First-principles data

| formula | case | theory | remark | result |
|---|---|---|---|---|
| a-HfSiO4 | reaction Hf-O + NH3 → Hf-NH2 + H-O of one molecule with one Hf-O bond, attack at the Hf of one HfO6 unit, on a typical 2.07 Å bond whose leaving O is linked to 1 Si and 2 Hf at 100° and 141° to it | r²SCAN+rVV10 | this method missed its lab check on reaction energies; a learned potential made the glass; other bonds change too; the search is unsure in glasses with a metal; the attacked bond doesn't fully break | ΔE_rxn (vs. free molecule + empty glass, negative = favourable) 0.52 eV |
| AlH2F* → AlH2* + F* on Mo(110) | - | optB88-vdW//rev-vdW-DF2 | this method puts whole depositions too far uphill | reaction energy at infinite separation of the adsorbed species 0.78 eV |
| clean Si(001)-2×1 | reaction GeH2(g) → GeH2* (addition to dangling bonds; the Ge atom bridges the two sites) at the two atoms of one dimer (bare Si and bare Si), 2.36 nm² cell | RPBE//r²SCAN+rVV10 | not checked against measurements | ΔE_rxn from the separated reactants to the product -2.27 eV |
| amorphous SiO2 surface bearing 4.1 OH groups per nm² | reaction [C4H12NSi]* + Ru(cymene)(chd) → [C4H12NSi]Ru(cymene)* + chd (Ru(cymene)(chd) = (1,3-cyclohexadiene)(p-cymene)ruthenium) at a full inhibitor layer of bis(dimethylamino)dimethylsilane (bound by SiMe2(NMe2)2 + H* → SiC4H12N* + C2H7N; 2.1 per nm²), 1.45 nm² supercell | HSE06-D3(BJ)//r²SCAN+rVV10 | not checked against measurements; a spectator ligand has slipped on or left its metal; one patch of a glass that a learned potential made; the slab has a lower form | net reaction energy with reactants and products at infinite separation 2.53 eV |
| the reaction SiBr* → Br* + Si* on Si-terminated tetragonal MoSi2(112) | - | r²SCAN+rVV10//rev-vdW-DF2 | not checked against measurements; the surface itself rearranges | reaction energy at infinite separation of the adsorbed species -0.55 eV |
| ZnCl2* → ZnCl* + Cl* on Cu(111) | - | r²SCAN+rVV10//rev-vdW-DF2 | this method puts whole depositions too far uphill | reaction energy at infinite separation of the adsorbed species -0.33 eV |
| reaction Ti(Cp)* + H* → Ti* + CpH* on Si-terminated C54-TiSi2(111) | - | RPBE//rev-vdW-DF2 | this method puts whole depositions too far uphill | reaction energy at infinite separation of the adsorbed species 2.12 eV |
| bare (100) face of TiN | reaction butanal → C4H7O* + H* (by C-H scission, with the H going to the surface's N), 1.16 nm² supercell | rev-vdW-DF2//r²SCAN+rVV10 | not checked against measurements | ΔE_rxn (separated reactants → adsorbed products) -0.56 eV |
| amorphous Si3N4, surface groups: 4.3 NH2/nm² + 4.3 NH/nm² | reaction N-H* + Ru(tmm)(CO)3 → N-Ru(CO)3(tmm·H)* (Ru(tmm)(CO)3 = tricarbonyl(trimethylenemethane)ruthenium), 1.16 nm² supercell | ωB97M-V//r²SCAN+rVV10 | not checked against measurements; its edge-sharing tetrahedra may be unusually reactive; one patch of a glass that a learned potential made; the reference surface relaxed to a lower form; the slab has a lower form | ΔE_rxn (separated reactants → adsorbed products) -0.40 eV |
| reaction SiCl2I2* → SiCl2I* + I* on Ru/Si-terminated CsCl-type RuSi(110) | - | RPBE//rev-vdW-DF2 | not checked against measurements | reaction energy at infinite separation of the adsorbed species -1.63 eV |
| SiH4* + F* → SiH3* + HF* on the Si-terminated PtSi(011) surface (b < a < c) | - | r²SCAN+rVV10//rev-vdW-DF2 | not checked against measurements | reaction energy at infinite separation of the adsorbed species 0.97 eV |
| F atom transfer from adsorbed SiF2I2 to the Si-terminated NiSi2(111) surface, leaving SiFI2* | - | RPBE//rev-vdW-DF2 | not checked against measurements | reaction energy at infinite separation of the adsorbed species -0.75 eV |
| scission of surface-bound Al(C2H5)2Cl into surface-bound Al(C2H5)Cl and C2H5 on the Al termination of θ-CuAl2(001) | - | r²SCAN+rVV10//rev-vdW-DF2 | this method puts whole depositions too far uphill | reaction energy at infinite separation of the adsorbed species -0.03 eV |
| elementary step SiCl* + H* → HCl* + Si* on Mo3Si(110) with Si termination | - | r²SCAN+rVV10//rev-vdW-DF2 | not checked against measurements | reaction energy at infinite separation of the adsorbed species 0.83 eV |
| hydrogenated amorphous silicon, with 10% H (modelled as H12Si108) | reaction Si-Si + NH3 → Si-NH2 + H-Si of one molecule with one Si-Si bond, at one 2.45 Å bond picked for a low product, with the attacked Si bonded to 1 H and 3 Si, and the leaving Si to 4 Si at angles of 109°, 119° and 122° to the bond | r²SCAN+rVV10 | this method missed its lab check on reaction energies; a learned potential made the glass; some cells of the glass have a lower form; the energy may include a settling of the glass | ΔE_rxn (vs. free molecule + empty glass, negative = favourable) -1.67 eV |
| amorphous HfO2 surface bearing 6.7 OH groups per nm² | reaction [I]* + HfCl4 → Cl* + [I]HfCl3 at a full inhibitor layer of iodoethane (bound by EtI → C2H5* + I*; 1.7 per nm²), 1.19 nm² supercell | HSE06-D3(BJ)//r²SCAN+rVV10 | not checked against measurements; one patch of a glass that a learned potential made | net reaction energy with reactants and products at infinite separation 1.42 eV |
| otherwise H-covered Si(110) | reaction Cl* + H* → HCl(g) (recombinative desorption) at two bonded surface atoms (Ge-Cl and Ge-H), 1.25 nm² cell | HSE06-D3(BJ)//r²SCAN+rVV10 with a ωB97M-V cluster correction | not checked against measurements | reaction energy with products at infinite separation 2.26 eV; reaction energy to the adsorbed products, before desorption 1.93 eV; desorption energy of the volatile product 0.33 eV |
| otherwise H-terminated 4H-SiC(0001) with bilayer steps | reaction SiHCl3(g) → SiHCl2* + Cl* (dissociative adsorption) at two neighbouring atoms of a step's edge (bare C and bare C), 2.62 nm² surface cell | r²SCAN+rVV10 | not checked against measurements | ΔE_rxn from the separated reactants to the product -1.36 eV |
| Ru (0001), bare | reaction RuO4 → RuO3* + O* at a full inhibitor layer of trimethylamine (bound by NMe3 → C3H8N* + ½ H2; 3.2 per nm²), less one molecule per cell,, 1.57 nm² supercell | rev-vdW-DF2//r²SCAN+rVV10 | not checked against measurements; its electronic state is in doubt | ΔE_rxn (separated reactants → adsorbed products) -4.70 eV |
| amorphous TiO2 with 4.1 OH per nm² | reaction Hf(OiPr)4 → Hf(OiPr)3* + OiPr* (Hf(OiPr)4 = tetraisopropoxohafnium), 1.46 nm² cell | optB88-vdW//r²SCAN+rVV10 | not checked against measurements; one patch of a glass that a learned potential made | ΔE_rxn (separated reactants → adsorbed products) -2.49 eV |
| OOH* → O2* + H* on Rh(111) | - | r²SCAN+rVV10//rev-vdW-DF2 | not checked against measurements; a bond is so stretched that an adsorbate may be little more than its pieces; the slab's lower magnetic state isn't used | reaction energy at infinite separation of the adsorbed species -0.60 eV |
| the reaction AlH(N(CH3)3)* → AlH* + N(CH3)3* on W(110) | - | r²SCAN+rVV10//rev-vdW-DF2 | this method puts whole depositions too far uphill | reaction energy at infinite separation of the adsorbed species 0.57 eV |
| the reaction SiHOC(CH3)(CHC(CH3)(O))* → acac* + SiH* on Si-terminated IrSi(011) (axes b < a < c) | acac: acetylacetonate | r²SCAN+rVV10//rev-vdW-DF2 | not checked against measurements | reaction energy at infinite separation of the adsorbed species 0.78 eV |
| reaction acac* + HI* → Hacac* + I* on Ni(111) | Hacac: acetylacetone (enol), acac: acetylacetonate | rev-vdW-DF2 | not checked against measurements | reaction energy at infinite separation of the adsorbed species -1.53 eV |
| amorphous Al2O3 with 7.2 OH per nm² | reaction Mo(CO)6 → Mo(CO)5* + CO at a full inhibitor layer of hexafluoroacetylacetone (enol) (bound by Hhfac + OH* → C5HO2F6* + H2O; 2.7 per nm²), less one molecule per cell,, 1.11 nm² cell | r²SCAN+rVV10 | not checked against measurements; one patch of a glass that a learned potential made; the slab has a lower form | ΔE_rxn (separated reactants → adsorbed products) 0.95 eV; net reaction energy with reactants and products at infinite separation 0.82 eV |
| hydroxylated ZrO2(-111) in the monoclinic phase, with 4.5 bridging OH/nm² | reaction MoOCl4 → MoOCl3* + Cl*, 1.33 nm² supercell | r²SCAN+rVV10 | not checked against measurements; other bonds change too | ΔE_rxn (separated reactants → adsorbed products) -2.43 eV |
| elementary step Ni(CH3CH(CH2)NC(CH3)NCH(CH3)CH3)* ⟶ Ni* + CH3CH(CH2)NC(CH3)NCH(CH3)CH3* on Al/Ni-terminated NiAl(110) | - | r²SCAN+rVV10//rev-vdW-DF2 | this method puts whole depositions too far uphill | reaction energy at infinite separation of the adsorbed species 0.34 eV |
| the reaction Al(CH3CH(CH2)CH3)(EtCp)* → Al(EtCp)* + CH3CH(CH2)CH3* on Al/Ir-terminated IrAl(110) | - | rev-vdW-DF2 | this method puts whole depositions too far uphill | reaction energy at infinite separation of the adsorbed species 0.22 eV |